Calculated properties

| compound | space group | system | theory | remark | migration barrier for interstitial Cu along the easiest path, by HSE06 [eV] |
|---|---|---|---|---|---|
| Mg4VO5 | I4/m, tetragonal | - | HSE06 (on a learned potential's structures, which DFT didn't relax again where its forces were small, with any size correction from that potential's own relaxations, and in HSE06's lattice) | - | 0.26 |
| MnSiO3 | C2/c | - | HSE06 (on a learned potential's structures, which DFT didn't relax again where its forces were small, with any size correction from that potential's own relaxations, and in HSE06's lattice) | - | 0.46 |
| ScGaO3 | P63cm, hexagonal | ion: Cu, by: interstitial, directions: 1 | a search for hops corrected in HSE06 (with a learned potential, which alone relaxed some or all structures) | - | 0.63 |
| CeTh3O8 | I-43m | ion: Cu, by: interstitial, directions: 1 | a search for hops corrected in HSE06 (with a learned potential, which alone relaxed some or all structures) | - | 2.85 |
| ilmenite-type CaSnO3 | - | ion: Cu, by: interstitial, directions: 1 | a search for hops corrected in HSE06 (with a learned potential, which alone relaxed some or all structures) | - | 1.81 |
| Mg2GaSbO6 | R3, rhombohedral | ion: Cu, by: interstitial, directions: 1 | HSE06 (on a learned potential's structures, which DFT didn't relax again where its forces were small, with any size correction from that potential's own relaxations, and in HSE06's lattice) | here with no correction for the supercell's size | 0.89 |
| Mg3In2Si3O12 | Pnma | ion: Cu, by: interstitial, directions: 1 | a search for hops corrected in HSE06 (with a learned potential, which alone relaxed some or all structures) | - | 2.59 |
| Sr2AlCrO5 | Ima2, orthorhombic | ion: Cu, by: interstitial, directions: 1 | a search for hops corrected in HSE06 (with a learned potential, which alone relaxed some or all structures) | - | 0.93 |
| BaSrCeO4 | Pnma, orthorhombic | ion: Cu, by: interstitial, directions: 1 | a search for hops corrected in HSE06 (with a learned potential, which alone relaxed some or all structures) | - | 0.88 |
| Mg3(AsO4)2 | P4332 | ion: Cu, by: interstitial, directions: 1 | HSE06 (on a learned potential's structures, which DFT didn't relax again where its forces were small, with any size correction from that potential's own relaxations, and in HSE06's lattice) | here with no correction for the supercell's size | 1.28 |
| Mg7Mn8Sc4O21 | C2/m | ion: Cu, by: interstitial, directions: 1 | HSE06 (on a learned potential's structures, which DFT didn't relax again where its forces were small, with any size correction from that potential's own relaxations, and in HSE06's lattice) | - | 3.33 |
| Ca5Pb2O8 | Immm, orthorhombic | ion: Cu, by: interstitial, directions: 1 | HSE06 (on a learned potential's structures, which DFT didn't relax again where its forces were small, with any size correction from that potential's own relaxations, and in HSE06's lattice) | - | 2.81 |
| Y2In4O9 | P-3c1, trigonal | - | a search for hops corrected in HSE06 (with a learned potential, which alone relaxed some or all structures) | - | 0.99 |
| trirutile MgSb2O6 | - | ion: Cu, by: interstitial, directions: 1 | HSE06 (on a learned potential's structures, which DFT didn't relax again where its forces were small, with any size correction from that potential's own relaxations, and in HSE06's lattice) | - | 1.07 |
| DyAlO3 perovskite | - | ion: Cu, by: interstitial, directions: 1 | a search for hops corrected in HSE06 (with a learned potential, which alone relaxed some or all structures) | - | 0.57 |
| Ca3Ga2Te2O12 | I41/acd, tetragonal | ion: Cu, by: interstitial, directions: 1 | a search for hops corrected in HSE06 (with a learned potential, which alone relaxed some or all structures) | - | 4.02 |